First-principles data

## a-SiO2 (4.1 OH/nm²), (cyclopentadienyl)tris(dimethylamido)hafnium adsorbed on a full inhibitor layer of trimethoxy(propyl)silane (bound by Si(nPr)(OMe)3 + H* → SiC5H13O2* + CH4O; 2.8 per nm²), 1.45 nm² cell
transition-state theory on ωB97M-V//r²SCAN+rVV10 results
remark: not checked against measurements; one patch of a glass that a learned potential made; the slab has a lower form; with estimated vibrations
log10 of the rate coefficient for molecular desorption in s⁻¹ at 150 °C: 10.9
log10 of the rate coefficient for molecular desorption in s⁻¹ at 250 °C: 12.5